Simulation summary

[HSE] ordered Ga0.75Al0.25P (space group P-43m, no. 215), K_i, chemically ordered alloy (remark: the carriers may be the host's own; a lower state may be missing; a further charge may be stable; this method missed its lab check): single stable charge state of the dopant = 1 e
[r2SCAN+rVV10 with HSE06 band edges] BiSbTe3 (space group P2/m), Mo on Sb's site, an ordered alloy (remark: a further charge may be stable; this method missed its lab check): single stable charge state of the dopant = 0.00 e